DFT results

tetragonal FeI4 (I-42m) by r²SCAN => electronic density of states near the Fermi level (within about 0.2 eV) 0.814 states/eV per atom, spin polarization P close to the Fermi level 78.15 %, largest local spin magnetic moment μ_spin 3.552 μ_B
orthorhombic ordered PbGe0.4Sn0.6 (Imm2), +2% biaxial strain in the (010) plane by WC => electronic density of states near the Fermi level (within about 0.2 eV) 0.245 states/eV per atom
Nb5Sb (Cmmm) by r²SCAN => electronic density of states near the Fermi level (within about 0.2 eV) 0.768 states/eV per atom
D1a WNi4 by r2SCAN+rVV10 => electronic density of states near the Fermi level (within about 0.2 eV) 0.865 states/eV per atom
Dy2Pt5Si2 (P4/mmm) by r²SCAN (remark: doubtful) => electronic density of states near the Fermi level (within about 0.2 eV) 1.120 states/eV per atom
ThSi2-type YSi2 (I41/amd) by HISS => electronic density of states near the Fermi level (within about 0.2 eV) 0.261 states/eV per atom
orthorhombic BaPdBi2 (Cmcm), on the lattice of BaNiBi2 by optPBE-vdW => electronic density of states near the Fermi level (within about 0.2 eV) 0.292 states/eV per atom
CaAlCl6 (Fm-3m) by r²SCAN => electronic density of states near the Fermi level (within about 0.2 eV) 1.042 states/eV per atom